DFT results

optB88-vdW gives Sr4MgAsP7 (Cm) (remark: doubtful: it includes the strain energy of another functional's geometry) an energy of mixing from Sr5AsP7 and Mg5AsP7 in the Cm structure of 5.918 meV/atom.